Formula  System  Functional  Remark  Result
bond-switch-generated a-SiO$_{2}$ of normal density  reaction Si-O + HBr → Si-Br + H-O of one molecule with one Si-O bond, for one representative 1.6 Å Si–O bond, attacked Si coordinated by 4 O, leaving O by 2 Si, Si–O–Si angle 147°  r2SCAN on r2SCAN+rVV10 geometries  barely checked against measurements; the glass is a bond-switching model; probably about 0.2 eV too low, to judge by coupled cluster on molecules; the highest of 3 saddles; the attacked bond doesn't fully break; a higher saddle may lie on the way  energy of the activated complex relative to the free gas and the bare glass 2.32 eV; E$_{act}$ with respect to the molecule's most favorable state next to the bond 1.97 eV
hydroxylated monoclinic HfO2(-111), with 2.3 terminal OH and 2.3 bridging OH per nm²  reaction Co(CO)3(NO) → Co(CO)2(NO)* + CO (neutral ligand's displacement), 1.31 nm² cell  r2SCAN+rVV10  not checked against measurements; a higher saddle may lie on the way  saddle-point energy relative to the separated reactants 0.17 eV; reverse barrier from the adsorbed products 0.21 eV
amorphous SiC:H with a hydrogen content of 42 at.% (simulation cell Si$_{40}$C$_{44}$H$_{60}$)  reaction Si-C + CH3OH → Si-OCH3 + H-C of one molecule with one Si-C bond, one representative site: d(Si–C) = 1.86 Å, attacked Si neighbors 1 H + 3 C, leaving C neighbors 4 Si, ∠Si–C–Si = 95°, 104°, 109° from this bond  r2SCAN+rVV10  barely checked against measurements; the glass is a bond-switching model; probably about 0.2 eV too low, to judge by coupled cluster on molecules  energy of the activated complex relative to the free gas and the bare glass 2.75 eV; E$_{act}$ with respect to the molecule's most favorable state next to the bond 2.33 eV
GeO$_{2}$ in non-crystalline form  reaction Ge-O + NH3 → Ge-NH2 + H-O of one molecule with one Ge-O bond, for one representative 1.77 Å Ge–O bond, attacked Ge coordinated by 4 O, leaving O by 2 Ge, Ge–O–Ge angle 113°  rev-vdW-DF2 on r2SCAN+rVV10 geometries  barely checked against measurements; a learned potential made the glass; other bonds change too; probably about 0.2 eV too low, to judge by coupled cluster on molecules; the attacked bond doesn't fully break  energy of the activated complex relative to the free gas and the bare glass 0.97 eV
F-doped silicon oxide (SiOF) with 7 at.% F (amorphous Si$_{36}$F$_{8}$O$_{68}$ model)  reaction Si-O + HBr → Si-Br + H-O of one molecule with one Si-O bond, scission of one 1.63 Å bond chosen for its low-energy product, with 4 O around the attacked silicon and 2 Si subtending 128° at the leaving oxygen  PBE0-D3(BJ) on r2SCAN+rVV10 geometries  barely checked against measurements; the glass is a bond-switching model; probably about 0.2 eV too low, to judge by coupled cluster on molecules; the highest of 2 saddles  energy of the activated complex relative to the free gas and the bare glass 2.40 eV; E$_{act}$ with respect to the molecule's most favorable state next to the bond 2.22 eV
Ta$_{3}$N$_{5}$ in non-crystalline form  reaction Ta-N + H2 → Ta-H + H-N of one molecule with one Ta-N bond, lowest located in a site search for this bond type  r2SCAN+rVV10  barely checked against measurements; a learned potential made the glass; probably about 0.2 eV too low, to judge by coupled cluster on molecules; the search is unsure in glasses with a metal; the attacked bond doesn't fully break  energy of the activated complex relative to the free gas and the bare glass 0.71 eV
SrTiO$_{3}$ in non-crystalline form  reaction Sr-O + NH3 → Sr-NH2 + H-O of one molecule with one Sr-O bond, at one 2.79 Å bond picked as typical, with the attacked Sr bonded to 8 O, and the leaving O to 3 Ti and 2 Sr at angles of 75°, 83°, 88° and 161° to the bond  r2SCAN+rVV10  barely checked against measurements; a learned potential made the glass; other bonds change too; probably about 0.2 eV too low, to judge by coupled cluster on molecules; the search is unsure in glasses with a metal; the attacked bond doesn't fully break  energy of the activated complex relative to the free gas and the bare glass 1.66 eV; E$_{act}$ with respect to the molecule's most favorable state next to the bond 0.58 eV
MgSiO$_{3}$ in non-crystalline form  reaction Si-O + H2 → Si-H + H-O of one molecule with one Si-O bond, at one 1.56 Å bond between the attacked Si (bonded to 4 O) and the leaving O (bonded to 1 Si and 1 Mg, bond angle 144°), selected for its low transition state  PBE0-D3(BJ) on r2SCAN+rVV10 geometries  barely checked against measurements; a learned potential made the glass; probably about 0.2 eV too low, to judge by coupled cluster on molecules; the search is unsure in glasses with a metal; the attacked bond doesn't fully break  energy of the activated complex relative to the free gas and the bare glass 1.56 eV
amorphous La2Si2O7  reaction Si-O + NH3 → Si-NH2 + H-O of one molecule with one Si-O bond, at one 1.71 Å bond picked as typical, with the attacked Si bonded to 4 O, and the leaving O to 2 Si and 1 La at angles of 88° and 127° to the bond  r2SCAN+rVV10  barely checked against measurements; a learned potential made the glass; other bonds change too; probably about 0.2 eV too low, to judge by coupled cluster on molecules; the search is unsure in glasses with a metal; the highest of 2 saddles; includes a lasting rearrangement of the glass; a higher saddle may lie on the way  energy of the activated complex relative to the free gas and the bare glass 1.96 eV
silicon-rich hydrogenated amorphous silicon nitride (SiN:H) with 13% H (modelled as Si52N56H16)  reaction Si-N + HBr → Si-Br + H-N of one molecule with one Si-N bond, at one 1.74 Å bond picked for a low transition state and for a low product, with the attacked Si bonded to 2 N and 2 Si, and the leaving N to 1 H and 2 Si at angles of 113° and 138° to the bond  rev-vdW-DF2 on r2SCAN+rVV10 geometries  barely checked against measurements; the glass is a bond-switching model; probably about 0.2 eV too low, to judge by coupled cluster on molecules; the attacked bond doesn't fully break  energy of the activated complex relative to the free gas and the bare glass -0.10 eV; E$_{act}$ with respect to the molecule's most favorable state next to the bond 0.21 eV
As$_{2}$Se$_{3}$ in non-crystalline form  reaction Se-Se + H2O → Se-OH + H-Se of one molecule with one Se-Se bond, representative site, Se–Se bond 2.31 Å, attacked Se bound to 1 Se and 1 As, leaving Se bound to 1 Se and 1 As at 103° to the bond  r2SCAN on r2SCAN+rVV10 geometries  barely checked against measurements; a learned potential made the glass; other bonds change too; probably about 0.2 eV too low, to judge by coupled cluster on molecules  energy of the activated complex relative to the free gas and the bare glass 1.58 eV; E$_{act}$ with respect to the molecule's most favorable state next to the bond 1.93 eV
hydroxylated monoclinic ZrO$_{2}$($\bar{1}$11) with 2.3 singly coordinated (terminal) OH, 2.3 bridging OH and 2.3 H$_{2}$O per nm²  reaction O-H* + AlMe2(OiPr) → O-AlMe(OiPr)* + CH4 (first ligand exchange), lateral cell area of 1.33 nm²  ωB97M-V//r2SCAN+rVV10  r2SCAN+rVV10 missed its lab check on barriers  saddle-point energy relative to the separated reactants -1.84 eV; reverse barrier from the adsorbed products 2.44 eV